DFT results

## Ga3InSe2S2 (space group P3m1), at 1 GPa
optB86b-vdW results
directional harmonic mean hole mass ⟨1/m_h*⟩⁻¹: 0.259 mₑ

## Ga4As3P (space group Cm), -3% biaxial strain in the (001) plane
LDA results
directional harmonic mean hole mass ⟨1/m_h*⟩⁻¹: 0.151 mₑ
elastic strain energy: 19.28 meV atom⁻¹
average in-plane normal stress (+ tensile, − compressive): -4.960 GPa

## In3Sc2YN6 (space group C2/m), +1.5% biaxial strain in the (010) plane, other dimensions held
GGA-PBE results
remark: doubtful
directional harmonic mean hole mass ⟨1/m_h*⟩⁻¹: 0.575 mₑ

## MoY6O12 (space group R-3)
GGA-PBE results
remark: doubtful
directional harmonic mean hole mass ⟨1/m_h*⟩⁻¹: 2.418 mₑ

## LiLaTi2O6 (space group P4/mmm)
GGA-PBE results
remark: doubtful
directional harmonic mean hole mass ⟨1/m_h*⟩⁻¹: 1.264 mₑ

## Sr2TiSnO6 (space group P4mm), +0.75% biaxial strain in the (001) plane
LDA results
remark: doubtful
directional harmonic mean hole mass ⟨1/m_h*⟩⁻¹: 1.081 mₑ

## Ba2SnTiO6 (space group Amm2)
GGA-PBEsol results
remark: doubtful
directional harmonic mean hole mass ⟨1/m_h*⟩⁻¹: 1.071 mₑ

## SnLiKN2 (space group P-4m2), +1% biaxial strain in the (100) plane
AM05 results
remark: doubtful
directional harmonic mean hole mass ⟨1/m_h*⟩⁻¹: 1.882 mₑ

## SnHf2SiO8 (space group I-4m2), +2% biaxial strain in the (100) plane
GGA-PBE results
remark: doubtful
directional harmonic mean hole mass ⟨1/m_h*⟩⁻¹: 1.701 mₑ

## SrKCO3F (space group P-6m2)
PBE+D3(BJ)-ATM results
remark: doubtful
directional harmonic mean hole mass ⟨1/m_h*⟩⁻¹: 1.949 mₑ

## CdMgSSe (space group P3m1)
GGA-PBE results
directional harmonic mean hole mass ⟨1/m_h*⟩⁻¹: 0.431 mₑ

## Mo4Se3Te5 (space group Pm)
rev-vdW-DF2 results
remark: doubtful
directional harmonic mean hole mass ⟨1/m_h*⟩⁻¹: 1.446 mₑ